{"formula": "the reaction MoO2(acac)2* → MoO2(CH3C(O)CC(CH3)O)(acac)* + H* on Mo(110) precovered with 14.3 Zn per nm²", "case": "1.75 nm² cell, acac: acetylacetonate", "xc": "harmonic transition-state theory on r2SCAN+rVV10//rev-vdW-DF2", "remark": "the same calculation in rev-vdW-DF2 missed its lab check on clean surfaces' barriers; may be too fast, as any rise to the separated fragments isn't counted", "lg(k_fwd/s⁻¹) at 200 °C": -8.3, "lg(k_fwd/s⁻¹) at 300 °C": -4.7, "lg(k_fwd/s⁻¹) at 400 °C": -2.1, "base-10 logarithm of the reactive sticking coefficient at 300 °C": -3.2}
{"formula": "Al(N(CH₃)₂)2F* → Al(N(CH₃)₂)F* + N(CH₃)₂* on the Al-terminated Ni₂Al₃(10-11) surface", "xc": "optB88-vdW//rev-vdW-DF2", "remark": "the same calculation in rev-vdW-DF2 missed its lab check", "activation energy from the adsorbed reactant [eV]": 0.93, "transition-state energy relative to the gas-phase reactant [eV]": -2.51}
{"formula": "amorphous indium gallium oxide with an atomic In:Ga ratio of 1:2", "case": "O atom (of a hydroxyl; neighbours Ga at 2.08 Å (which has 5 O), Ga at 2.13 Å (5 O), In at 2.20 Å (6 O); H at 1.000 Å; 1.0 Å from the defect) at interstitial H (charge +1; as a hydroxyl; nearest metals In at 2.5 Å, In at 2.5 Å, In at 2.7 Å, Ga at 2.7 Å and Ga at 2.7 Å)", "xc": "HSE06 ΔSCF on r2SCAN geometries", "remark": "a learned potential made the glass; without the cell's charged background, about 0.2 eV higher per unit of positive charge", "O 1s XPS binding energy shift vs. the mean over O atoms in the defect-free film [eV]": 0.99}
{"formula": "Pd_4 on hydroxylated monoclinic HfO₂(-111), terminal OH density 2.3 nm⁻², bridging OH density 2.3 nm⁻²", "case": "not reacted with the substrate", "xc": "DFT (PBEsol)", "remark": "the same calculation in r2SCAN+rVV10 missed its lab check; may include a change of the surface itself", "E(heaped or upright) − E(flat-lying) [eV]": -0.50}
{"formula": "amorphous Ga-Zn oxide (Ga:Zn = 1:5)", "case": "O atom (bonded to 1 Ga and 3 Zn; 3.94 Å from the defect) at interstitial H (charge -1; as a hydroxyl; nearest metals Zn at 2.5 Å, Zn at 2.5 Å, Zn at 2.8 Å, Zn at 2.9 Å and Ga at 3.0 Å)", "xc": "DFT (r2SCAN)", "remark": "such values missed their lab check; a learned potential made the glass; metals trap two of the electrons, and in HSE06 such forms are almost never as stable as charge +1; includes a lasting rearrangement of the glass", "electric quadrupole coupling constant C_Q of the O-17 nucleus [MHz]": 2.44, "EFG tensor asymmetry": 0.27}
{"formula": "O vacancy in the interfacial region between HfO₂ and the Ga-terminated GaAs(001) substrate", "case": "0.1 Å into the GaAs from interface 1, the upper cation-terminated (001) face of GaAs against HfO2, total charge +1, reaction: H in the O vacancy → the vacancy + H on a nearby anion", "xc": "HISS + transition-state theory with a kT/h prefactor", "remark": "one path at one site in one model; not checked against measurements", "log10 of the ZPE-corrected forward rate constant in s⁻¹ at 125 °C": -7.9, "log10 of the ZPE-corrected forward rate constant in s⁻¹ at 400 °C": 0.8, "log10 of the reverse-reaction rate per second with zero-point vibrational energy correction, 125 °C": -1.1, "log10 of the reverse-reaction rate per second with zero-point vibrational energy correction, 400 °C": 4.9}
{"formula": "theta-alumina", "sg": "C2/m, no. 12", "case": "Ga-Hf pair (Ga_Al–Hf_Al), charge 0, spin 1/2, on the Al site with 4 O at a mean 1.77 Å and the Al site with 6 O at a mean 1.93 Å, about C1 symmetry, nucleus: O with 2 Al at 1.76 to 1.80 Å and 1 Ga at 1.87 Å, 3.24 Å from the atom with the most spin", "xc": "hybrid DFT (HSE06)", "remark": "this charge is never the stable one", "spin-up minus spin-down p occupation in the atom's PAW sphere [electrons]": 0.072}
{"formula": "crystalline BP (F-43m) containing 6.25 Mg_B impurities per hundred B sites (2.7×10²¹ cm⁻³)", "case": "regularly spaced neutral dopants, constrained to the pristine r2SCAN cell, no SO coupling", "xc": "DFT (r2SCAN)", "remark": "the same calculation in HSE06 missed its lab check", "calculated band gap change of the undoped host at the same hole concentration in a jellium background [eV]": 0.039, "m*_opt (undoped host + jellium, same hole concentration) [m_e]": 0.448, "unscreened plasma energy of the pristine host with as many holes and a uniform compensating background charge [eV]": 2.87}